Formula  Space group  Theory  Result
Ba₅Bi₂OSe  P4/mmm, tetragonal  r²SCAN+rVV10  bulk modulus B0 36 GPa
Nb₂MnPd₉  P4/mmm, tetragonal  r2SCAN  bulk modulus B0 192 GPa
AgIn₅Te₄Se₄  P4̄2m, tetragonal  r²SCAN with spin–orbit coupling  VB spin splitting 0.00 meV; valence-band spin-splitting coefficient α 0.06 eV Å; conduction band spin-splitting energy 0.00 meV; spin-splitting parameter α of the conduction band 0.15 eV Å
Ag₂PbBiF₈  P1̄, triclinic  HSE06  theoretical spin-resolved band gap (one channel) 4.51 eV